First-principles data

With r2SCAN with HSE06 band edges, we obtain for Mg vacancy in Mg3ZnO4 (P4/mmm) (site 2h at 0.5 0.5 0.25, in the growth that favours it most) (remark: further charges may be stable) a formation energy with Fermi level at valence band top (charge +2) of 4.61 eV, a formation energy with Fermi level at valence band top (charge -1) of 4.40 eV and a formation energy with Fermi level at valence band top (charge -2) of 5.19 eV.

With DFT (r2SCAN), we obtain for the rhombohedral Li₃Al₂ (10-11) surface (R-3m) (Li-terminated, with Al beneath) a work function of 3.16 eV.

Calculations on Y vacancy in Y2O2Te (I4/mmm) (in the growth that favours it most) with r2SCAN with HSE06 band edges (remark: further charges may be stable) yield a formation energy with Fermi level at valence band top (charge -2) of 4.10 eV and a formation energy with Fermi level at valence band top (charge -3) of 4.70 eV.

Calculations on Liᵢ diffusion in bulk 2H-WS₂ (1+ charge state) with RPA+ on HSE06's orbitals (remark: The program warned of gap_may_close; this method missed its lab check) yield a migration barrier (within the (0 0 1) plane) of 0.57 eV.

With DFT (r2SCAN), we obtain for the orthorhombic CaMgOS (010) surface (Pca2₁) (CaS-terminated, with MgO beneath) a surface energy of 0.45 J/m2.

With r2SCAN with HSE06 band edges, we obtain for Al on Ga's site in Ga3AlP4 (I-42m) (site 2a at 0 0 0, in the growth that favours it most) a formation energy with Fermi level in mid gap of -0.01 eV.

With hybrid DFT (HSE06), we obtain for interstitial Ag in MgO (Fm-3m) a transition level above valence band (+3/+2) of 0.16 eV, a transition level below conduction band (+3/+2) of 6.38 eV, a transition level above valence band (+2/+1) of 0.84 eV, a transition level below conduction band (+2/+1) of 5.70 eV, a transition level above valence band (+1/0) of 5.64 eV and a transition level below conduction band (+1/0) of 0.90 eV.

With r2SCAN+U, we obtain for the tetragonal MnSnGeO₆ (100) surface (P4₂nm) (terminated by 2 O, with O beneath) a tensile surface stress averaged over directions of 1.6 N/m.

Calculations on the tetragonal ErBi₂O₄Br (001) surface (P4/mmm) (terminated by a half layer of Br, with Bi beneath, from the bulk band edges) with hybrid DFT (HSE06) (remark: 4f levels left out) yield an ionization potential of 7.37 eV.

With DFT (r2SCAN), we obtain for Cu as a dilute alloying solute in MAX-phase Ta₂GaC (remark: it replaces Ga) a heat of solution at saturation of 0.69 eV and a change of volume of 1.7 Å³ per solute atom.

With r2SCAN+rVV10 with HSE06 band edges, we obtain for a native Te interstitial (Teᵢ) in monoclinic Bi₂Te₃ (C2/m) (in the growth regime where the defect forms most readily) (remark: further charges may be stable) a formation energy with Fermi level in mid gap of 1.17 eV.

Calculations on a neutral Hf-site vacancy (VHf) in orthorhombic Sc₄HfN₅ (Immm) (Hf-rich regime) with DFT (r2SCAN) yield a formation energy of 4.90 eV.

Calculations on a Ra-site vacancy (VRa) in orthorhombic Ra₂In₂O₅ (Ima2) with r2SCAN with HSE06 band edges yield a transition level above valence band (-1/-2) of 0.69 eV and a transition level below conduction band (-1/-2) of 1.20 eV.

With r2SCAN+rVV10, we obtain for the (11-1) surface of Mg2Sn2AsP3 (C2) (ending in MgSnP2 over MgSnAsP and, on the other side, ending in MgSnAsP over MgSnP2) a mean surface energy of 0.87 J/m², an empty surface states below conduction bottom of 0.41 eV and a mean tensile surface stress averaged over directions of 0.5 N/m.

Calculations on a Mg-site vacancy (VMg) in orthorhombic Li₂MgBr₄ (Cmmm) with r2SCAN with HSE06 band edges yield a unpaired electrons (charge +2) of 0.00, a unpaired electrons (charge +1) of 1, a unpaired electrons (charge 0) of 0.00, a unpaired electrons (charge -1) of 1 and a unpaired electrons (charge -2) of 0.00.

Calculations on the K2NiF4-type Ca₂GeO₄ (001) surface (O-terminated, with Ca beneath) with DFT (r2SCAN) yield an empty surface states below conduction bottom of 0.39 eV and a tensile surface stress averaged over directions of 1.7 N/m.